Simulation summary

GaMnNi6 in No. 123 by r²SCAN => formation energy -0.2 eV atom⁻¹
NPdTa3 in No. 63 by r²SCAN => formation energy -0.7 eV atom⁻¹